[PET-OMat-S (machine-learned potential)] MnFe2Ni2 (R-3m): lowest zone-centre optic mode frequency (negative when imaginary) = 162.8 cm^-1
[PBEsol] orthorhombic HfZr2N (hafnium zirconium nitride) (#71): lowest zone-centre optic mode frequency (negative when imaginary) = 129.4 cm^-1
[MACE-MPA-0 (machine-learned potential)] trigonal Fe2Ga3 intermetallic (#164): lowest zone-centre optic mode frequency (negative when imaginary) = 95.24 cm^-1
[PET-MAD-S 1.6 (machine-learned potential)] tetragonal NbRh4Al5 intermetallic (#123): lowest zone-centre optic mode frequency (negative when imaginary) = 74.18 cm^-1
[SevenNet-l3i5 (machine-learned potential)] orthorhombic Nb4Pt intermetallic (#69): lowest zone-centre optic mode frequency (negative when imaginary) = 48.81 cm^-1
[PBEsol] cubic LaYAgCu intermetallic (#216): lowest zone-centre optic mode frequency (negative when imaginary) = 60.79 cm^-1
[PBEsol] monoclinic Mg2PdAu6 intermetallic (#12): lowest zone-centre optic mode frequency (negative when imaginary) = 62.72 cm^-1
[EAM (force field)] rhombohedral Fe2PtNi intermetallic (#166): lowest zone-centre optic mode frequency (negative when imaginary) = 55.72 cm^-1
[PET-OMat-S+D3(BJ) (machine-learned potential)] monoclinic GaInS2Se (#8): lowest zone-centre optic mode frequency (negative when imaginary) = 41.58 cm^-1
[SevenNet-l3i5 (machine-learned potential)] LaNi2BiAs (P4/nmm): lowest zone-centre optic mode frequency (negative when imaginary) = -26.92 cm^-1
[PET-OMat-S (machine-learned potential)] monoclinic W2Co3Pt4 intermetallic (#12): lowest zone-centre optic mode frequency (negative when imaginary) = 76.72 cm^-1
[PET-OMAD-S (machine-learned potential)] V7Mo2 (C2/m): lowest zone-centre optic mode frequency (negative when imaginary) = 85.15 cm^-1
[PET-OMat-S (machine-learned potential)] trigonal Y3IrAg2 intermetallic (#164): lowest zone-centre optic mode frequency (negative when imaginary) = 57.09 cm^-1
[PET-MAD-S 1.6 (machine-learned potential)] Pb3S2Se (C2/c): lowest zone-centre optic mode frequency (negative when imaginary) = 18.08 cm^-1
[SevenNet-l3i5 (machine-learned potential)] HfZrC (P3m1): lowest zone-centre optic mode frequency (negative when imaginary) = 131.8 cm^-1
[PBEsol] tetragonal ZrIn2Al intermetallic (#139): lowest zone-centre optic mode frequency (negative when imaginary) = 94.86 cm^-1
[PBEsol] Cs4KH5 (R-3m): lowest zone-centre optic mode frequency (negative when imaginary) = 26.47 cm^-1
[LDA] rhombohedral Bi2Po2S (#166): lowest zone-centre optic mode frequency (negative when imaginary) = 39.90 cm^-1
[PET-OMat-S (machine-learned potential)] orthorhombic Y6Au5Sn intermetallic (#65): lowest zone-centre optic mode frequency (negative when imaginary) = 30.10 cm^-1
[PBEsol+SOC] tetragonal CsLiI2 (cesium lithium iodide) (#129): lowest zone-centre optic mode frequency (negative when imaginary) = 20.60 cm^-1
[MACE-MPA-0 (machine-learned potential)] monoclinic RuBiSb (ruthenium bismuth antimonide) (#14): lowest zone-centre optic mode frequency (negative when imaginary) = 51.96 cm^-1
[PBEsol] cubic Cs2HgF6 (cesium mercury fluoride) (#225): lowest zone-centre optic mode frequency (negative when imaginary) = 56.47 cm^-1
[PET-OMAD-S (machine-learned potential)] trigonal Ta4W5 intermetallic (#164): lowest zone-centre optic mode frequency (negative when imaginary) = 87.85 cm^-1
[MACE-MPA-0 (machine-learned potential)] orthorhombic SrPd5Bi2 intermetallic (#71): lowest zone-centre optic mode frequency (negative when imaginary) = -33.31 cm^-1